Calculated properties

Within r2SCAN+rVV10, fcc Al(100) grown on tetragonal LaCuOS(001) is found to have a shortest distance across of 2.47 Å and an interface dipole of 0.239 eV.
layered antiperovskite Na₄OI₂(001) grown on trigonal Si₃N₄(101̄0) was studied in r2SCAN+rVV10, where its work of separation equals 0.695 J/m², its shortest distance across equals 2.26 Å and its interface dipole equals -0.637 eV.
cubic NiMnSb(111) grown on cubic Fe(111) was studied in r2SCAN+rVV10, where its work of separation equals 4.86 J/m², its shortest distance across equals 2.52 Å and its contact potential equals 0.280 eV.
orthorhombic InVO₄(010) deposited on trigonal La₂O₃(0001) was studied in r2SCAN+rVV10 with HSE06 band edges, where its valence offset (film less substrate) equals -1.07 eV and its conduction offset (film less substrate) equals -1.69 eV.
Within r2SCAN+rVV10, Fm-3m Ir(111) on P3121 GeO2(10-11) is found to have a shortest distance across of 1.98 Å.
Within r2SCAN+rVV10 with HSE06 band edges, tetragonal BaHfN₂(001) deposited on chalcopyrite MgGeP₂(001) is found to have a valence offset (film less substrate) of -0.922 eV and a conduction offset (film less substrate) of -0.865 eV.
fcc Rh(111) grown on trigonal SrMg₂N₂(0001) was studied in r2SCAN+rVV10 (remark: this method failed a lab check: work of separation), where its work of separation equals 1.71 J/m².
bcc Li(100) grown on hexagonal LaZn₅(101̄0), fit 3 was studied in r2SCAN+rVV10, where its work of separation equals 1.71 J/m², its shortest distance across equals 2.53 Å and its contact potential equals -1.09 eV.
Within HSE06 + spin-orbit coupling, the GaAs₀.₈₁₂₅P₀.₁₈₇₅–GaAs heterointerface, pseudomorphic on GaAs(001) is found to have an electron barrier from the first layer into the second of -0.0993 eV, a hole barrier from the first layer into the second of -0.0558 eV, a calculated first layer's gap of 1.46 eV and a calculated second layer's gap of 1.30 eV.
Within r2SCAN+rVV10 with HSE06 band edges, a film of fcc Ag(100) on cubic PbSe(100) (remark: this method failed a lab check: a barrier's change between two metals on one substrate) is found to have a hole barrier of 0.504 eV.
Within r2SCAN+rVV10 with HSE06 band edges, monolayer InSe on TaSe2 (remark: this method failed a lab check: a barrier's change between two contacts, against spectra) is found to have an electron barrier of 1.40 eV and a hole barrier of 1.01 eV.
Within r2SCAN+rVV10 with HSE06 band edges, a film of cubic TaIr₃(110) on cubic RuSi(110) (remark: this method failed a lab check: a barrier's change between two metals on one substrate) is found to have an electron barrier of 0.407 eV and a hole barrier of 0.290 eV.
Within r2SCAN+rVV10, Pnma YAlO3(100) on Pnma Ca2Si(011) is found to have a work of separation of 1.42 J/m², a shortest distance across of 2.18 Å and an interface dipole of 0.135 eV.
Within r2SCAN+rVV10, P-6m2 WC(10-10) on P63mc CuI(11-20) (remark: this method failed a lab check: work of separation) is found to have a work of separation of 0.977 J/m².
Within HSE06 with r2SCAN's spin-orbit shift, PtSSe on phosphorene is found to have a calculated lower sheet's gap of 1.55 eV and a calculated upper sheet's gap of 2.11 eV.
Within r2SCAN meta-GGA, Cd1 O4 Sc2 [Pnma, orthorhombic] is found to have a density of 5.00 g/cm³, an energy above competing phases of 111 meV/atom and a cohesive energy of 5.93 eV/atom.
MnSi on amorphous HfSiO4 was studied in r2SCAN meta-GGA (remark: a learned potential made the glass), where its work function of the parted electrode equals 4.76 eV and its unrelaxed work of separation equals 0.697 J/m².
Within r2SCAN+rVV10 with HSE06 band edges, CaI2 on PtSeS is found to have an electron barrier from the lower sheet into the upper of 2.15 eV.
The (211) surface of OsSi2 [Cmce] was studied in r2SCAN meta-GGA, where its surface energy equals 2.10 J/m².
a film of monoclinic CuAl(101̄) on cubic SrO(100) was studied in r2SCAN+rVV10 with HSE06 band edges (remark: this method failed a lab check: a barrier's change between two metals on one substrate), where its electron barrier equals 1.32 eV and its hole barrier equals 3.45 eV.
B2 HoRh(111) grown on palmierite-type Ba₃V₂O₈(0001) was studied in r2SCAN+rVV10 (remark: this method failed a lab check: work of separation), where its work of separation equals 0.863 J/m².
MgAl2Se4 on MoSSe was studied in HSE06 with r2SCAN's spin-orbit shift, where its calculated lower sheet's gap equals 1.94 eV and its calculated upper sheet's gap equals 2.10 eV.
P4/nmm PbBrF(001) on Pn-3m Cu2O(110) was studied in r2SCAN+rVV10, where its shortest distance across equals 2.33 Å.
Within r2SCAN+rVV10, SnS on HfSe3 (remark: unreliable, as it has next to no gap) is found to have a binding energy of 17.3 meV/Å², a spacing of 3.47 Å and an interface dipole of -0.0763 eV.
Within r2SCAN+rVV10 with HSE06 band edges, orthorhombic GeS(100) deposited on hexagonal MgTe(101̄0) is found to have a valence offset (film less substrate) of 0.0811 eV and a conduction offset (film less substrate) of -1.34 eV.
Within r2SCAN+rVV10, P-4m2 Ga2AsP(100) [zincblende (110)] on Amm2 BaTiO3(010) is found to have a work of separation of 1.25 J/m², a shortest distance across of 1.97 Å and an interface dipole of 1.91 eV.
Within r2SCAN+rVV10 with HSE06 band edges, orthorhombic RuSb₂(110) deposited on double perovskite Ca₃WO₆(010) is found to have a valence offset (film less substrate) of 3.03 eV and a conduction offset (film less substrate) of -1.07 eV.
wurtzite-stannite Cu₂MgSiSe₄(010) deposited on trigonal CaI₂(0001) was studied in r2SCAN+rVV10 with HSE06 band edges, where its valence offset (film less substrate) equals 1.24 eV and its conduction offset (film less substrate) equals -0.920 eV.
orthorhombic TlF(100) deposited on cubic Si(110) was studied in r2SCAN+rVV10 with HSE06 band edges, where its valence offset (film less substrate) equals -1.57 eV and its conduction offset (film less substrate) equals 0.814 eV.
Within r2SCAN meta-GGA, cubic VFeSb is found to have a bulk modulus of 66 GPa.
Within r2SCAN+rVV10, hexagonal PdTe(101̄0) grown on cubic SrTiO₃(100) (remark: this method failed a lab check: work of separation) is found to have a work of separation of 0.428 J/m².
tetragonal MoO₂(100) grown on orthorhombic RuB₂(001) was studied in r2SCAN+rVV10, where its work of separation equals 1.61 J/m², its shortest distance across equals 2.06 Å and its contact potential equals 2.68 eV.